Calculated properties

free-standing TiO$_{2}$(001) thin film (rutile, P42/mnm, 10 cation layers), 2×2 lateral supercell (A = 84 Å²), top and bottom surfaces each carrying 8 HF by r2SCAN+rVV10 (remark: not checked against measurements; sensitive to the arrangement of H) → effective coordination number in cation layer 7 (counted from the face with the higher vacuum level) 6.0, effective coordination number in cation layer 8 (counted from the face with the higher vacuum level) 5.9, effective coordination number in cation layer 9 (counted from the face with the higher vacuum level) 5.8, effective coordination number in cation layer 10 (counted from the face with the higher vacuum level) 5.3
freestanding (111)-oriented Hf$_{0.5}$Zr$_{0.5}$O$_{2}$ thin film 10 cation layers thick, cut from the ferroelectric orthorhombic Pca2_1 phase, polar axis along c, alternating Hf and Zr planes, 1 OH⁻ adsorbed on the positive surface and 1 H⁺ on the negative surface per 45 Å² cell by r2SCAN+rVV10 (remark: not checked against measurements) → effective coordination number in cation layer 7 (counted from the polarization's positive face) 6.8, effective coordination number in cation layer 8 (counted from the polarization's positive face) 6.8, effective coordination number in cation layer 9 (counted from the polarization's positive face) 6.8, effective coordination number in cation layer 10 (counted from the polarization's positive face) 5.9